Relaxed structures from a DFT study of the reaction N-SiH2(NHtBu)* + NH2 → N-SiH(NH2)(NHtBu)* + H (ligand's substitution by a radical; following N-H* + SiH2(NHtBu)2 → N-SiH2(NHtBu)* + tBuNH2; the grafted Si is bonded to one NH of the surface) on β-Si3N4(0001) with 6.0 NH2 and 6.0 NH per nm²

They can include metastable forms and reference structures, such as a clean host or a free molecule. Learned potentials proposed many of the starting structures, and made any amorphous part.

A slab (C4H58N71Si46, net moment 1 μB), relaxed in r2SCAN+rVV10 with the first 60 atoms held:
179
Lattice="13.1581 0 0 -6.5791 11.3953 0 0 0 27.5" pbc="T T F"
H 10.907 0.976 6
H 6.859 1.361 6
H 1.971 1.461 6
H 4.328 4.775 6
H 0.28 5.159 6
H 8.55 5.26 6
H -2.251 8.573 6
H 6.859 8.958 6
H 1.971 9.058 6
H 4.546 1.866 6.36
H -0.657 2.727 6.36
H 9.268 3.005 6.359
H -2.033 5.664 6.36
H 5.922 6.525 6.36
H 2.69 6.803 6.359
H 4.546 9.463 6.36
H -0.657 10.323 6.36
H -3.89 10.602 6.359
N 8.772 0 7.197
Si 10.487 0.212 7.197
Si 7.731 1.378 7.197
Si 1.52 2.207 7.197
N -0.203 2.392 7.197
N 4.609 2.426 7.197
N 8.752 2.779 7.197
N 2.193 3.798 7.197
Si 3.908 4.011 7.197
Si 1.152 5.177 7.197
Si 8.099 6.006 7.197
N -1.97 6.225 7.197
N 6.376 6.19 7.197
N 2.173 6.577 7.197
N -4.386 7.597 7.197
Si -2.672 7.809 7.197
Si 7.731 8.975 7.197
Si 1.52 9.804 7.197
N -0.203 9.989 7.197
N 4.609 10.023 7.197
N -4.406 10.375 7.197
N 4.386 0 8.649
N 10.985 1.02 8.649
N 1.97 1.372 8.649
N 6.782 1.406 8.649
Si 5.059 1.591 8.649
Si -1.152 2.42 8.649
Si 9.251 3.586 8.649
N -2.193 3.798 8.649
N 4.406 4.818 8.649
N 0.203 5.205 8.649
N 8.549 5.171 8.649
Si -1.52 5.39 8.649
Si 5.427 6.218 8.649
Si 2.672 7.384 8.649
N 4.386 7.597 8.649
N -2.173 8.617 8.649
N 1.97 8.969 8.649
N 6.782 9.003 8.649
Si 5.059 9.188 8.649
Si -1.152 10.017 8.649
Si -3.908 11.183 8.649
Si 10.491 0.202 10.1
Si 7.737 1.389 10.104
Si 1.506 2.208 10.102
N -0.218 2.393 10.094
N 4.62 2.413 10.099
N 8.758 2.792 10.094
N 2.193 3.799 10.131
Si 3.914 3.998 10.103
Si 1.158 5.189 10.102
Si 8.085 6.005 10.102
N -1.963 6.212 10.094
N 6.359 6.191 10.096
N 2.181 6.592 10.095
N -4.386 7.595 10.129
Si -2.665 7.797 10.1
Si 7.74 8.985 10.1
Si 1.505 9.803 10.105
N -0.22 9.987 10.095
N 4.616 10.011 10.093
N -4.398 10.389 10.095
N 2.192 11.394 10.131
N 10.987 1.008 11.55
Si 5.078 9.187 11.549
N 1.955 1.376 11.556
N 6.797 1.414 11.561
Si 5.079 1.587 11.562
Si -1.163 2.411 11.554
Si 9.242 3.599 11.558
N 10.961 3.798 11.648
N 4.409 4.803 11.558
N 0.212 5.218 11.556
N 8.526 5.172 11.557
Si -1.508 5.384 11.554
Si 5.416 6.208 11.556
Si 2.667 7.402 11.556
N -2.173 8.601 11.554
N 1.95 8.974 11.564
N 6.796 9.01 11.552
Si -1.164 10.005 11.557
Si -3.912 11.198 11.557
N 4.386 0.001 11.654
N 4.386 7.6 11.655
N -0.155 2.425 12.933
N 4.577 2.458 12.948
N 8.745 2.725 12.941
N -2.027 6.249 12.933
N 6.415 6.212 12.943
N 2.184 6.507 12.933
N -0.156 10.016 12.936
N 4.583 10.069 12.924
N -4.41 10.322 12.939
Si 10.482 0.241 13.018
Si 7.724 1.357 13.028
Si 1.538 2.206 13.02
Si 3.897 4.024 13.018
Si 1.139 5.152 13.019
Si 8.111 6.003 13.021
Si -2.692 7.822 13.013
Si 7.719 8.959 13.017
Si 1.536 9.813 13.033
N 2.195 3.795 13.181
N 8.762 7.594 13.18
N 2.203 11.392 13.186
H 4.169 1.825 13.636
H 9.503 2.68 13.623
H -0.495 3.097 13.621
H -2.442 5.617 13.616
H 2.956 6.428 13.594
H 6.078 6.893 13.623
H -3.654 10.274 13.621
H -0.507 10.677 13.628
H 4.275 9.434 13.651
H 1.702 7.943 14.331
N 10.911 1.166 14.411
N 6.746 1.258 14.448
N 2.097 1.378 14.43
N 4.328 4.932 14.443
N 0.137 5.097 14.424
N 8.675 5.176 14.428
N -2.248 8.725 14.414
N 1.965 8.922 14.447
N 6.72 8.889 14.431
H -0.539 5.843 14.518
H -1.263 8.906 14.542
H 1.788 0.425 14.561
H 11.889 1.37 14.553
H 8.375 4.223 14.572
H 5.319 5.1 14.563
H 6.107 9.672 14.613
H 6.103 2.005 14.658
H 10.475 0.837 15.262
H 7.241 0.928 15.267
H 2.01 1.913 15.283
H 3.932 4.519 15.28
H 0.649 4.982 15.291
H 8.642 5.713 15.283
H -2.667 8.397 15.274
H 7.225 8.63 15.268
H 3.995 10.014 15.735
H 3.479 6.969 15.916
Si 2.737 9.24 15.928
H -0.551 10.156 16.153
N 3.052 7.642 16.545
H -0.048 8.509 16.587
H 1.441 6.357 16.933
C -0.348 9.481 16.986
N 1.962 10.247 17.082
H 3.455 7.552 17.466
H 2.603 10.89 17.53
H 6.669 0.712 17.563
H -1.27 9.344 17.555
C 0.74 10.064 17.88
C 6.877 0.038 18.396
H 1.28 8.135 18.71
H 7.656 0.487 19.018
H -0.606 11.345 19.002
C 0.997 9.127 19.067
H 0.103 9.025 19.687
H 1.803 9.517 19.694

A slab (C4H58N71Si46, net moment 1 μB), relaxed in r2SCAN+rVV10 with the first 60 atoms held:
179
Lattice="13.1581 0 0 -6.5791 11.3953 0 0 0 27.5" pbc="T T F"
H 10.907 0.976 6
H 6.859 1.361 6
H 1.971 1.461 6
H 4.328 4.775 6
H 0.28 5.159 6
H 8.55 5.26 6
H -2.251 8.573 6
H 6.859 8.958 6
H 1.971 9.058 6
H 4.546 1.866 6.36
H -0.657 2.727 6.36
H 9.268 3.005 6.359
H -2.033 5.664 6.36
H 5.922 6.525 6.36
H 2.69 6.803 6.359
H 4.546 9.463 6.36
H -0.657 10.323 6.36
H -3.89 10.602 6.359
N 8.772 0 7.197
Si 10.487 0.212 7.197
Si 7.731 1.378 7.197
Si 1.52 2.207 7.197
N -0.203 2.392 7.197
N 4.609 2.426 7.197
N 8.752 2.779 7.197
N 2.193 3.798 7.197
Si 3.908 4.011 7.197
Si 1.152 5.177 7.197
Si 8.099 6.006 7.197
N -1.97 6.225 7.197
N 6.376 6.19 7.197
N 2.173 6.577 7.197
N -4.386 7.597 7.197
Si -2.672 7.809 7.197
Si 7.731 8.975 7.197
Si 1.52 9.804 7.197
N -0.203 9.989 7.197
N 4.609 10.023 7.197
N -4.406 10.375 7.197
N 4.386 0 8.649
N 10.985 1.02 8.649
N 1.97 1.372 8.649
N 6.782 1.406 8.649
Si 5.059 1.591 8.649
Si -1.152 2.42 8.649
Si 9.251 3.586 8.649
N -2.193 3.798 8.649
N 4.406 4.818 8.649
N 0.203 5.205 8.649
N 8.549 5.171 8.649
Si -1.52 5.39 8.649
Si 5.427 6.218 8.649
Si 2.672 7.384 8.649
N 4.386 7.597 8.649
N -2.173 8.617 8.649
N 1.97 8.969 8.649
N 6.782 9.003 8.649
Si 5.059 9.188 8.649
Si -1.152 10.017 8.649
Si -3.908 11.183 8.649
Si 10.494 0.201 10.104
Si 7.739 1.39 10.103
Si 1.505 2.208 10.102
N -0.22 2.393 10.094
N 4.617 2.413 10.094
N 8.762 2.791 10.096
N 2.192 3.799 10.132
Si 3.914 3.998 10.102
Si 1.158 5.19 10.102
Si 8.086 6.006 10.102
N -1.962 6.212 10.094
N 6.362 6.188 10.093
N 2.181 6.591 10.094
N -4.387 7.597 10.131
Si -2.666 7.798 10.102
Si 7.737 8.987 10.103
Si 1.505 9.802 10.107
N -0.219 9.989 10.093
N 4.617 10.01 10.095
N -4.401 10.39 10.095
N 2.194 11.393 10.138
N 4.38 0.003 11.642
N 10.993 1.003 11.561
N 1.947 1.377 11.558
N 6.797 1.422 11.555
Si 5.077 1.586 11.555
Si -1.164 2.413 11.554
Si 9.245 3.6 11.559
N -2.194 3.801 11.649
N 4.414 4.798 11.555
N 0.217 5.227 11.558
N 8.531 5.173 11.557
Si -1.505 5.389 11.557
Si 5.42 6.203 11.554
Si 2.673 7.4 11.551
N 4.39 7.593 11.642
N -2.17 8.601 11.555
N 1.944 8.968 11.568
N 6.794 9.017 11.557
Si 5.075 9.18 11.554
Si -1.169 10.009 11.551
Si -3.916 11.2 11.557
N -0.153 2.45 12.933
N 4.56 2.451 12.935
N 8.752 2.72 12.941
N 6.424 6.216 12.936
N -2.018 6.254 12.937
N 2.205 6.509 12.937
N -0.167 10.039 12.928
N 4.543 10.037 12.931
N -4.408 10.323 12.939
Si 10.48 0.223 13.023
Si 7.716 1.362 13.026
Si 1.539 2.214 13.02
Si 3.901 4.022 13.018
Si 1.148 5.162 13.019
Si 8.118 6.007 13.02
Si -2.681 7.828 13.022
Si 7.722 8.96 13.022
Si 1.521 9.809 13.032
N 2.197 3.802 13.184
N -4.386 7.597 13.182
N 2.192 11.394 13.205
H 4.152 1.818 13.622
H 9.492 2.692 13.642
H -0.479 3.148 13.602
H -2.428 5.621 13.624
H 2.993 6.403 13.58
H 6.084 6.895 13.617
H 4.185 9.411 13.648
H -3.652 10.281 13.622
H -0.521 10.706 13.611
H 1.864 7.911 14.211
N 10.981 1.109 14.425
N 6.702 1.285 14.413
N 2.09 1.379 14.428
H 11.952 1.4 14.379
N 4.341 4.932 14.42
N 0.149 5.115 14.428
N 8.675 5.176 14.429
N -2.241 8.729 14.428
N 1.955 8.908 14.435
N 6.724 8.879 14.43
H -0.511 5.872 14.539
H 1.774 0.428 14.558
H 6.038 2.024 14.584
H 8.354 4.23 14.581
H 5.319 5.134 14.566
H -1.261 8.919 14.582
H 6.057 9.617 14.606
H 10.836 0.583 15.28
H 7.104 0.913 15.26
H 2.014 1.912 15.282
H 3.879 4.656 15.275
H 0.667 4.965 15.283
H 8.64 5.72 15.28
H -2.685 8.417 15.28
H 7.215 8.628 15.277
H 2.386 11.353 15.583
H 4.253 9.923 15.946
Si 1.707 9.165 16.106
N 2.198 10.798 16.409
H 0.29 8.983 16.541
H 9.375 1.987 16.653
H 3.497 7.802 16.971
N 2.502 7.954 17.012
H 7.666 1.841 17.097
C 8.686 1.628 17.423
C 8.886 0.134 17.682
H 11.053 0.31 17.658
H 2.066 7.494 17.792
H 0.238 11.168 18.232
H 8.872 2.194 18.338
C 3.691 11.313 18.31
H 3.874 10.247 18.456
C 1.235 11.035 18.655
H 1.372 9.975 18.883
H 10.34 0.423 19.277
H 7.874 0.194 19.593

A slab (C4H58N71Si46, net moment 1 μB), relaxed in r2SCAN+rVV10 with the first 60 atoms held:
179
Lattice="13.1581 0 0 -6.5791 11.3953 0 0 0 27.5" pbc="T T F"
H 10.907 0.976 6
H 6.859 1.361 6
H 1.971 1.461 6
H 4.328 4.775 6
H 0.28 5.159 6
H 8.55 5.26 6
H -2.251 8.573 6
H 6.859 8.958 6
H 1.971 9.058 6
H 4.546 1.866 6.36
H -0.657 2.727 6.36
H 9.268 3.005 6.359
H -2.033 5.664 6.36
H 5.922 6.525 6.36
H 2.69 6.803 6.359
H 4.546 9.463 6.36
H -0.657 10.323 6.36
H -3.89 10.602 6.359
N 8.772 0 7.197
Si 10.487 0.212 7.197
Si 7.731 1.378 7.197
Si 1.52 2.207 7.197
N -0.203 2.392 7.197
N 4.609 2.426 7.197
N 8.752 2.779 7.197
N 2.193 3.798 7.197
Si 3.908 4.011 7.197
Si 1.152 5.177 7.197
Si 8.099 6.006 7.197
N -1.97 6.225 7.197
N 6.376 6.19 7.197
N 2.173 6.577 7.197
N -4.386 7.597 7.197
Si -2.672 7.809 7.197
Si 7.731 8.975 7.197
Si 1.52 9.804 7.197
N -0.203 9.989 7.197
N 4.609 10.023 7.197
N -4.406 10.375 7.197
N 4.386 0 8.649
N 10.985 1.02 8.649
N 1.97 1.372 8.649
N 6.782 1.406 8.649
Si 5.059 1.591 8.649
Si -1.152 2.42 8.649
Si 9.251 3.586 8.649
N -2.193 3.798 8.649
N 4.406 4.818 8.649
N 0.203 5.205 8.649
N 8.549 5.171 8.649
Si -1.52 5.39 8.649
Si 5.427 6.218 8.649
Si 2.672 7.384 8.649
N 4.386 7.597 8.649
N -2.173 8.617 8.649
N 1.97 8.969 8.649
N 6.782 9.003 8.649
Si 5.059 9.188 8.649
Si -1.152 10.017 8.649
Si -3.908 11.183 8.649
Si 10.491 0.201 10.102
Si 7.738 1.39 10.104
Si 1.505 2.207 10.103
N -0.219 2.393 10.095
N 4.619 2.414 10.097
N 8.759 2.793 10.095
N 2.194 3.798 10.132
Si 3.915 3.998 10.102
Si 1.159 5.188 10.102
Si 8.086 6.006 10.103
N -1.962 6.212 10.095
N 6.36 6.19 10.095
N 2.183 6.589 10.093
N -4.386 7.596 10.13
Si -2.665 7.797 10.102
Si 7.739 8.986 10.101
Si 1.504 9.804 10.101
N -0.22 9.988 10.093
N 4.617 10.01 10.095
N -4.399 10.389 10.095
N 2.192 11.394 10.13
Si 2.671 7.401 11.55
N 4.384 0.002 11.646
N 10.989 1.004 11.554
N 1.951 1.375 11.557
N 6.798 1.419 11.559
Si 5.081 1.586 11.559
Si -1.165 2.41 11.556
Si 9.242 3.6 11.56
N 10.962 3.798 11.65
N 4.411 4.802 11.558
N 0.215 5.219 11.557
N 8.529 5.175 11.559
Si -1.507 5.385 11.557
Si 5.419 6.208 11.557
N -2.172 8.601 11.556
N 1.946 8.969 11.555
N 6.797 9.015 11.557
Si 5.079 9.187 11.554
Si -1.167 10.007 11.553
Si -3.912 11.198 11.556
N 4.388 7.599 11.652
N -0.157 2.423 12.936
N 4.573 2.452 12.944
N 8.742 2.729 12.942
N 6.421 6.22 12.942
N -2.016 6.253 12.937
N 2.198 6.501 12.932
N -0.161 10.025 12.929
N 4.571 10.06 12.934
N -4.405 10.323 12.94
Si 10.477 0.237 13.021
Si 7.718 1.362 13.034
Si 1.535 2.203 13.021
Si 3.898 4.017 13.015
Si 1.142 5.15 13.019
Si 8.118 6.006 13.024
Si -2.68 7.825 13.021
Si 7.724 8.96 13.021
Si 1.53 9.819 13.014
N 8.776 -0.001 13.179
N 2.195 3.792 13.182
N -4.386 7.598 13.186
H 4.172 1.818 13.633
H 9.493 2.69 13.631
H -0.504 3.088 13.626
H -2.411 5.621 13.632
H 2.99 6.392 13.566
H 6.087 6.907 13.618
H 4.213 9.422 13.638
H -3.648 10.278 13.623
H -0.508 10.688 13.62
H 1.813 7.914 14.211
N 10.908 1.149 14.421
N 6.745 1.26 14.445
N 2.094 1.375 14.432
N 4.333 4.927 14.434
N 0.154 5.102 14.434
N 8.674 5.178 14.433
N -2.229 8.722 14.43
N 1.983 8.905 14.396
N 6.721 8.889 14.431
H 5.32 5.13 14.529
H 1.783 0.423 14.563
H 11.887 1.344 14.57
H 8.364 4.228 14.579
H -0.483 5.873 14.581
H -1.24 8.893 14.556
H 6.087 9.658 14.596
H 6.093 1.991 14.677
H 7.167 0.819 15.253
H 10.462 0.825 15.269
H 2.007 1.91 15.286
H 3.976 4.5 15.28
H 0.665 4.907 15.285
H 8.638 5.718 15.286
H -2.642 8.368 15.283
H 7.219 8.641 15.275
H 2.842 6.974 15.945
Si 2.46 9.273 15.978
H 3.723 10.065 16.069
N 2.701 7.685 16.657
H 5.149 6.564 16.803
H 0.6 7.306 16.837
N 1.337 10.302 16.776
H 0.394 9.961 16.911
H 5.285 8.258 17.28
H 3.117 5.201 17.534
C 4.931 7.277 17.603
H 1.64 10.809 17.594
C 3.422 7.318 17.881
C 2.944 5.936 18.326
H 1.874 5.958 18.539
H 5.488 6.979 18.495
H 3.501 9.329 18.701
C 3.123 8.34 18.973
H 2.048 8.414 19.144
H 3.48 5.603 19.217
H 3.608 8.045 19.904

A slab (C4H57N71Si46), relaxed in r2SCAN+rVV10 with the first 60 atoms held:
178
Lattice="13.1581 0 0 -6.5791 11.3953 0 0 0 27.5" pbc="T T F"
H 10.907 0.976 6
H 6.859 1.361 6
H 1.971 1.461 6
H 4.328 4.775 6
H 0.28 5.159 6
H 8.55 5.26 6
H -2.251 8.573 6
H 6.859 8.958 6
H 1.971 9.058 6
H 4.546 1.866 6.36
H -0.657 2.727 6.36
H 9.268 3.005 6.359
H -2.033 5.664 6.36
H 5.922 6.525 6.36
H 2.69 6.803 6.359
H 4.546 9.463 6.36
H -0.657 10.323 6.36
H -3.89 10.602 6.359
N 8.772 0 7.197
Si 10.487 0.212 7.197
Si 7.731 1.378 7.197
Si 1.52 2.207 7.197
N -0.203 2.392 7.197
N 4.609 2.426 7.197
N 8.752 2.779 7.197
N 2.193 3.798 7.197
Si 3.908 4.011 7.197
Si 1.152 5.177 7.197
Si 8.099 6.006 7.197
N -1.97 6.225 7.197
N 6.376 6.19 7.197
N 2.173 6.577 7.197
N -4.386 7.597 7.197
Si -2.672 7.809 7.197
Si 7.731 8.975 7.197
Si 1.52 9.804 7.197
N -0.203 9.989 7.197
N 4.609 10.023 7.197
N -4.406 10.375 7.197
N 4.386 0 8.649
N 10.985 1.02 8.649
N 1.97 1.372 8.649
N 6.782 1.406 8.649
Si 5.059 1.591 8.649
Si -1.152 2.42 8.649
Si 9.251 3.586 8.649
N -2.193 3.798 8.649
N 4.406 4.818 8.649
N 0.203 5.205 8.649
N 8.549 5.171 8.649
Si -1.52 5.39 8.649
Si 5.427 6.218 8.649
Si 2.672 7.384 8.649
N 4.386 7.597 8.649
N -2.173 8.617 8.649
N 1.97 8.969 8.649
N 6.782 9.003 8.649
Si 5.059 9.188 8.649
Si -1.152 10.017 8.649
Si -3.908 11.183 8.649
N 8.771 0 10.132
Si 10.493 0.201 10.104
Si 7.738 1.391 10.103
Si 1.506 2.208 10.102
N -0.218 2.392 10.095
N 4.616 2.413 10.095
N 8.761 2.792 10.094
N 2.194 3.799 10.132
Si 3.915 3.998 10.102
Si 1.16 5.188 10.102
Si 8.086 6.006 10.102
N -1.96 6.213 10.095
N 6.36 6.189 10.095
N 2.183 6.589 10.094
N -4.387 7.597 10.13
Si -2.666 7.798 10.102
Si 7.737 8.987 10.102
Si 1.506 9.803 10.104
N -0.219 9.99 10.094
N 4.615 10.009 10.096
N -4.401 10.389 10.094
N 4.382 0.001 11.645
N 10.993 1 11.558
N 1.95 1.377 11.557
N 6.792 1.425 11.559
Si 5.072 1.586 11.555
Si -1.162 2.407 11.558
Si 9.253 3.604 11.554
N -2.187 3.801 11.645
N 4.416 4.796 11.559
N 0.219 5.222 11.558
N 8.534 5.175 11.556
Si -1.501 5.388 11.557
Si 5.419 6.204 11.557
Si 2.67 7.399 11.553
N 4.388 7.595 11.649
N -2.172 8.602 11.555
N 1.948 8.969 11.561
N 6.793 9.017 11.557
Si 5.074 9.183 11.557
Si -1.167 10.007 11.551
Si -3.916 11.199 11.555
N -0.158 2.419 12.941
N 4.561 2.442 12.945
N 8.772 2.723 12.932
N 6.427 6.22 12.938
N -2.01 6.256 12.937
N 2.197 6.508 12.937
N -0.161 10.026 12.926
N 4.554 10.046 12.94
N -4.407 10.324 12.938
Si 10.476 0.231 13.026
Si 7.732 1.369 13.013
Si 1.535 2.206 13.023
Si 3.9 4.018 13.02
Si 1.146 5.156 13.021
Si 8.122 6.008 13.019
Si -2.675 7.828 13.024
Si 7.725 8.959 13.017
Si 1.532 9.814 13.023
N 8.769 0.002 13.17
N 2.195 3.794 13.185
N -4.383 7.599 13.182
H 4.122 1.81 13.615
H 9.531 2.665 13.612
H -0.504 3.086 13.631
H -2.416 5.625 13.628
H 2.981 6.413 13.584
H 6.084 6.894 13.622
H 4.158 9.415 13.633
H -3.648 10.278 13.617
H -0.548 10.624 13.649
H 1.829 7.934 14.25
N 10.893 1.12 14.443
N 2.104 1.375 14.429
N 4.339 4.93 14.421
N 0.149 5.102 14.43
N 8.684 5.174 14.423
N -2.26 8.722 14.441
N 1.996 8.927 14.43
N 6.722 8.901 14.429
N 6.765 1.371 14.46
H 6.059 2.099 14.477
H 8.39 4.217 14.549
H 1.788 0.427 14.571
H 11.869 1.33 14.589
H 5.318 5.136 14.561
H -0.504 5.862 14.559
H 6.083 9.674 14.553
H -1.298 8.918 14.686
H 10.469 0.704 15.268
H 7.367 1.463 15.274
H 2.053 1.914 15.282
H 3.891 4.638 15.278
H 0.656 4.913 15.284
H 8.628 5.7 15.284
H -2.779 8.433 15.259
H 7.229 8.704 15.281
H 0.09 10.951 15.677
Si 1.724 9.344 16.068
N 0.23 10.162 16.306
H -2.377 10.618 16.395
H 3.976 9.956 16.479
N 3.048 10.349 16.575
H 5.037 0.728 16.773
H 1.663 8.065 16.832
C -1.81 11.14 17.169
H -1.506 8.412 17.36
C -0.554 10.348 17.538
H 2.97 10.796 17.478
H -2.448 11.284 18.043
C -0.956 8.988 18.107
H 7.158 0.687 18.194
H -0.08 8.407 18.4
C 0.239 11.125 18.599
H 1.116 10.553 18.916
H -1.588 9.116 18.989
H -0.367 11.323 19.486

A slab (C4H57N71Si46), relaxed in r2SCAN+rVV10 with the first 60 atoms held:
178
Lattice="13.1581 0 0 -6.5791 11.3953 0 0 0 27.5" pbc="T T F"
H 10.907 0.976 6
H 6.859 1.361 6
H 1.971 1.461 6
H 4.328 4.775 6
H 0.28 5.159 6
H 8.55 5.26 6
H -2.251 8.573 6
H 6.859 8.958 6
H 1.971 9.058 6
H 4.546 1.866 6.36
H -0.657 2.727 6.36
H 9.268 3.005 6.359
H -2.033 5.664 6.36
H 5.922 6.525 6.36
H 2.69 6.803 6.359
H 4.546 9.463 6.36
H -0.657 10.323 6.36
H -3.89 10.602 6.359
N 8.772 0 7.197
Si 10.487 0.212 7.197
Si 7.731 1.378 7.197
Si 1.52 2.207 7.197
N -0.203 2.392 7.197
N 4.609 2.426 7.197
N 8.752 2.779 7.197
N 2.193 3.798 7.197
Si 3.908 4.011 7.197
Si 1.152 5.177 7.197
Si 8.099 6.006 7.197
N -1.97 6.225 7.197
N 6.376 6.19 7.197
N 2.173 6.577 7.197
N -4.386 7.597 7.197
Si -2.672 7.809 7.197
Si 7.731 8.975 7.197
Si 1.52 9.804 7.197
N -0.203 9.989 7.197
N 4.609 10.023 7.197
N -4.406 10.375 7.197
N 4.386 0 8.649
N 10.985 1.02 8.649
N 1.97 1.372 8.649
N 6.782 1.406 8.649
Si 5.059 1.591 8.649
Si -1.152 2.42 8.649
Si 9.251 3.586 8.649
N -2.193 3.798 8.649
N 4.406 4.818 8.649
N 0.203 5.205 8.649
N 8.549 5.171 8.649
Si -1.52 5.39 8.649
Si 5.427 6.218 8.649
Si 2.672 7.384 8.649
N 4.386 7.597 8.649
N -2.173 8.617 8.649
N 1.97 8.969 8.649
N 6.782 9.003 8.649
Si 5.059 9.188 8.649
Si -1.152 10.017 8.649
Si -3.908 11.183 8.649
Si 10.492 0.201 10.104
Si 7.739 1.39 10.102
Si 1.505 2.208 10.102
N -0.219 2.392 10.095
N 4.616 2.413 10.094
N 8.761 2.792 10.095
N 2.193 3.799 10.132
Si 3.914 3.998 10.102
Si 1.159 5.189 10.102
Si 8.086 6.006 10.103
N -1.962 6.212 10.095
N 6.361 6.19 10.095
N 2.182 6.589 10.093
N -4.387 7.597 10.133
Si -2.665 7.798 10.102
Si 7.737 8.987 10.103
Si 1.505 9.803 10.104
N -0.219 9.988 10.093
N 4.616 10.009 10.095
N -4.4 10.389 10.095
N 2.192 11.394 10.133
N 4.384 0.002 11.644
N 10.991 1.002 11.558
N 1.95 1.376 11.557
N 6.796 1.424 11.556
Si 5.077 1.588 11.555
Si -1.163 2.407 11.557
Si 9.249 3.602 11.558
N -2.191 3.799 11.646
N 4.414 4.799 11.557
N 0.216 5.222 11.557
N 8.531 5.175 11.558
Si -1.504 5.386 11.556
Si 5.418 6.205 11.556
Si 2.669 7.399 11.553
N 4.387 7.596 11.648
N -2.168 8.601 11.557
N 1.943 8.967 11.561
N 6.794 9.018 11.558
Si 5.073 9.184 11.557
Si -1.166 10.008 11.552
Si -3.912 11.2 11.555
N -0.156 2.427 12.937
N 4.563 2.448 12.938
N 8.763 2.724 12.939
N 6.423 6.223 12.938
N -2.02 6.25 12.936
N 2.195 6.505 12.935
N -0.162 10.037 12.932
N 4.552 10.047 12.936
N -4.399 10.32 12.938
Si 10.476 0.233 13.028
Si 7.726 1.368 13.02
Si 1.536 2.207 13.021
Si 3.9 4.019 13.019
Si 1.145 5.154 13.019
Si 8.118 6.007 13.023
Si -2.681 7.824 13.019
Si 7.725 8.961 13.019
Si 1.532 9.816 13.022
N 8.77 0.001 13.178
N 2.196 3.795 13.184
N -4.387 7.599 13.188
H 4.15 1.816 13.623
H 9.517 2.668 13.625
H -0.499 3.097 13.624
H -2.434 5.618 13.62
H 2.978 6.412 13.585
H 6.078 6.892 13.624
H 4.172 9.417 13.638
H -3.644 10.279 13.621
H -0.507 10.731 13.594
H 1.802 7.919 14.239
N 10.911 1.121 14.44
N 6.731 1.313 14.432
N 2.097 1.373 14.429
N 4.34 4.928 14.423
N 0.146 5.102 14.427
N 8.678 5.176 14.428
N -2.228 8.717 14.433
N 1.979 8.909 14.42
N 6.72 8.919 14.433
H 11.893 1.342 14.534
H -0.518 5.853 14.547
H 6.092 9.705 14.542
H 1.781 0.422 14.556
H 6.074 2.072 14.553
H 8.387 4.218 14.558
H 5.321 5.127 14.56
H -1.238 8.89 14.555
H 10.571 0.639 15.268
H 7.26 1.141 15.28
H 2.014 1.906 15.284
H 3.901 4.619 15.279
H 0.651 4.923 15.284
H 8.619 5.704 15.287
H -2.631 8.345 15.283
H 7.243 8.753 15.283
H 0.115 10.61 15.767
Si 2.008 9.286 16.083
H 4.343 9.475 16.37
N 3.514 10.045 16.485
N 0.739 10.362 16.526
H 1.87 7.979 16.8
H 5.254 0.573 17.037
H -1.744 9.488 17.22
H 3.565 10.524 17.374
H 6.704 1.277 17.77
C 0.067 10.505 17.823
C 5.964 0.479 17.863
H -0.531 8.421 17.946
C -0.992 9.409 18.008
H 5.418 0.617 18.799
H 1.839 11.217 18.844
H 1.622 9.455 18.924
C 1.102 10.416 18.942
H -1.497 9.499 18.974
H 0.619 10.515 19.915
